## CaGeO3 wollastonite (space group P-1), Fe replacing Ge (site 3 of 3), 1-in-6 replacement
hybrid DFT (HSE06) results
substitution energy E_sub: 2.13 eV

## NbPtGe (space group P-6m2), neutral Ge-on-Nb antisite, 36-atom cell, from the pure elements
DFT (PBEsol) results
ΔEf: 1.44 eV

## Ti4WAl2C3 (space group R3m), neutral W-on-Al antisite (next to 6 Al and 6 Ti), 40-atom cell
DFT (r2SCAN) results
average outward movement of the atoms coordinating the defect site: -0.010 angstrom
displacement d_max of the most displaced host atom: 0.042 angstrom

## triclinic Sr3Ga3N5 (space group P-1), neutral Ga vacancy (site 1 of 3), vs. pure elements, 44 atoms/cell
DFT (r2SCAN) results
ΔEf: 5.36 eV

## Zr6VGa2, (10-10) slab, ca. 13 Å thick, in the ordered crystal's own setting
DFT (LDA) results
D(E) averaged from about 0.2 eV below to about 0.2 eV above EF: 1.089 states/eV per atom

## CdCl2-type NiO2, nanosheet, 4-layer stack
DFT (LDA) results
electron affinity (EA): 7.22 eV

## Ti2InN MAX phase, Na replacing In, 1-in-8 replacement
DFT (r2SCAN) results
substitution energy E_sub: 1.64 eV

## Ba2CaAg2S4 (space group C2/m), (010) surface, 4.0 Å film
vdW-DF-C09 results
remark: doubtful: it includes the strain energy of another functional's geometry
surface energy σ: 0.81 J/m^2